Simulation summary

[r2SCAN] amorphous InGaZnO4 of low density (4.75 g/cm³), 13 O atoms (those within 4 Å of the defect) at an O vacancy (charge 0; the missing O was bonded to 3 In; nearest metals In at 1.8 Å, In at 1.9 Å, In at 2.3 Å, Ga at 3.2 Å and Zn at 3.6 Å) (remark: not checked against measurements; a learned potential made the glass): average initial-state O 1s core-level binding energy shift relative to the same atoms in the defect-free structure = 0.06 eV